Calculated properties

lithium arsenide (Li₃As) (P6₃/mmc), on the lattice of Li3P by PBEsol => average distance from each atom to its closest neighbor 2.448 Å, mean distance between the arsenic site and the 11 closest atoms 2.604 Å
L11 PtCu (R3̄m), +4.5% uniaxial strain along [0001], other dimensions held by PBEsol => average distance from each atom to its closest neighbor 2.705 Å, minimum first-shell distance around Cu 2.705 Å, first-shell Cu bond distance (max.) 2.707 Å
YAlN₂ (P3m1), on the lattice of InAlN2 by PBEsol => average distance from each atom to its closest neighbor 1.931 Å, mean distance between the yttrium site and the 4 closest atoms 2.138 Å
rock-salt NaF (Fm-3m), +2% uniaxial strain along [111], other dimensions held by PBEsol => average distance from each atom to its closest neighbor 2.338 Å, minimum first-shell distance around Na 2.338 Å, first-shell Na bond distance (max.) 2.338 Å